DFT results

Fe2BP3O12 in P63/m / a search for hops corrected in HSE06 (with a learned potential, which alone relaxed some or all structures) / Em (H_i, 3D, HSE06) 0.54 eV